Simulation summary

BaCa2V2O8 [R-3] | DFT-r2SCAN | elastic tensor component C11 139 GPa | elastic tensor component C12 71.9 GPa | elastic tensor component C13 57.1 GPa | elastic tensor component C33 147 GPa | elastic tensor component C44 52.8 GPa | elastic tensor component C14 -15.3 GPa
W3NiRh4 [I4/mmm] | DFT-r2SCAN | elastic tensor component C11 415 GPa | elastic tensor component C12 256 GPa | elastic tensor component C13 234 GPa | elastic tensor component C33 449 GPa | elastic tensor component C44 173 GPa | elastic tensor component C66 220 GPa
YScRuIr [F-43m] | DFT-r2SCAN | elastic tensor component C11 252 GPa | elastic tensor component C12 94.7 GPa | elastic tensor component C44 58.7 GPa
Sc3PdS [Cmcm] | DFT-r2SCAN | elastic tensor component C11 153 GPa | elastic tensor component C12 73.8 GPa | elastic tensor component C13 48.6 GPa | elastic tensor component C22 131 GPa | elastic tensor component C23 68.7 GPa | elastic tensor component C33 154 GPa
PuCu2 [Imma] | DFT-r2SCAN | elastic tensor component C44 32.8 GPa | elastic tensor component C55 31.2 GPa | elastic tensor component C66 22.4 GPa
TiNb2C2 [C2/c] | DFT-r2SCAN | elastic tensor component C11 361 GPa | elastic tensor component C12 155 GPa | elastic tensor component C13 144 GPa | elastic tensor component C22 319 GPa | elastic tensor component C23 128 GPa | elastic tensor component C33 371 GPa
Hf2ZrB6 [P6/mmm] | DFT-r2SCAN | elastic tensor component C11 607 GPa | elastic tensor component C12 59.8 GPa | elastic tensor component C13 122 GPa | elastic tensor component C33 455 GPa | elastic tensor component C44 265 GPa
BaSnTe2 [P21/c] | r²SCAN+rVV10 | elastic tensor component C44 8.4 GPa | elastic tensor component C55 6.3 GPa | elastic tensor component C66 11.4 GPa | elastic tensor component C15 -2.6 GPa | elastic tensor component C25 -0.4 GPa | elastic tensor component C35 -12.2 GPa
SeS2 [P1] | r²SCAN+rVV10 | elastic tensor component C45 -1.1 GPa | elastic tensor component C46 0.0 GPa | elastic tensor component C56 0.1 GPa
LaIrGa2Al4 [P4/mmm] | DFT-r2SCAN | elastic tensor component C11 192 GPa | elastic tensor component C12 53.0 GPa | elastic tensor component C13 63.5 GPa | elastic tensor component C33 173 GPa | elastic tensor component C44 67.9 GPa | elastic tensor component C66 57.7 GPa
PtSi2 [Pnnm] | DFT-r2SCAN | elastic tensor component C11 334 GPa | elastic tensor component C12 130 GPa | elastic tensor component C13 123 GPa | elastic tensor component C22 323 GPa | elastic tensor component C23 82.3 GPa | elastic tensor component C33 194 GPa
CrV2O6 [Pc] | r²SCAN+U | elastic tensor component C11 234 GPa | elastic tensor component C12 134 GPa | elastic tensor component C13 119 GPa | elastic tensor component C22 224 GPa | elastic tensor component C23 116 GPa | elastic tensor component C33 388 GPa
Sc2AuS [Cmcm] | DFT-r2SCAN | elastic tensor component C44 57.0 GPa | elastic tensor component C55 78.0 GPa | elastic tensor component C66 32.1 GPa
FeIn2Te3Se [P1] | r²SCAN+rVV10 | elastic tensor component C11 40.4 GPa | elastic tensor component C12 24.5 GPa | elastic tensor component C13 25.2 GPa | elastic tensor component C22 45.3 GPa | elastic tensor component C23 23.9 GPa | elastic tensor component C33 41.2 GPa
AgMg2InS4 [Cm] | DFT-r2SCAN | elastic tensor component C11 78.7 GPa | elastic tensor component C12 41.7 GPa | elastic tensor component C13 41.6 GPa | elastic tensor component C22 84.7 GPa | elastic tensor component C23 45.8 GPa | elastic tensor component C33 77.6 GPa
ZrTaC2 [R-3m] | DFT-r2SCAN | elastic tensor component C11 552 GPa | elastic tensor component C12 138 GPa | elastic tensor component C13 160 GPa | elastic tensor component C33 535 GPa | elastic tensor component C44 226 GPa | elastic tensor component C14 28.3 GPa
Sc2Co5InB2 [P4/mbm] | DFT-r2SCAN | elastic tensor component C11 297 GPa | elastic tensor component C12 108 GPa | elastic tensor component C13 103 GPa | elastic tensor component C33 305 GPa | elastic tensor component C44 114 GPa | elastic tensor component C66 101 GPa
Cu3SiSe2S2 [C2] | DFT-r2SCAN | elastic tensor component C46 0.2 GPa
Cr2FeC2 [Cmcm] | DFT-r2SCAN | elastic tensor component C44 72.9 GPa | elastic tensor component C55 124 GPa | elastic tensor component C66 167 GPa
TlInI2 [Amm2] | r²SCAN+rVV10 | elastic tensor component C44 7.6 GPa | elastic tensor component C55 7.8 GPa | elastic tensor component C66 21.9 GPa
Ca3Co2O7 [Cmc21] | r²SCAN+U | elastic tensor component C44 72.0 GPa | elastic tensor component C55 76.1 GPa | elastic tensor component C66 89.0 GPa
Ca5AgZn2 [I4/mcm] | DFT-r2SCAN | elastic tensor component C11 46.7 GPa | elastic tensor component C12 20.4 GPa | elastic tensor component C13 26.0 GPa | elastic tensor component C33 35.3 GPa | elastic tensor component C44 15.7 GPa | elastic tensor component C66 15.1 GPa
Ba4ZnIn [P4/mmm] | r²SCAN+rVV10 | elastic tensor component C11 30.1 GPa | elastic tensor component C12 9.8 GPa | elastic tensor component C13 9.6 GPa | elastic tensor component C33 22.0 GPa | elastic tensor component C44 8.0 GPa | elastic tensor component C66 15.3 GPa
La4Co3MnO12 [P-1] | r²SCAN+U | elastic tensor component C24 10.4 GPa | elastic tensor component C25 1.4 GPa | elastic tensor component C26 -0.4 GPa | elastic tensor component C34 4.7 GPa | elastic tensor component C35 -1.7 GPa | elastic tensor component C36 0.4 GPa